Computed values

(110) CMgN2 surface (No. 122), 6.3 Å thick / HISS / conduction band minimum below the vacuum level 1.64 eV